First-principles data

We ran rev-vdW-DF2 on Ru(CH2CHCHCH2)(PhEt) adsorbed on Ru(0001) precovered with 1.3 PhEt per nm² (1.59 nm² cell, PhEt: ethylbenzene) and found that its nearest-neighbour distance from adsorbate Ru to surface Ru is 2.56 Å, its nearest surface Ru distance from adsorbate C is 2.18 Å, its length of the longest Ru-C bond within the adsorbed species is 2.48 Å, its longest C-C bond length in the adsorbate is 1.54 Å, its length of the Ru–H bond in the adsorbed state is 1.88 Å and its length of the C–H bond in the adsorbed state is 1.16 Å.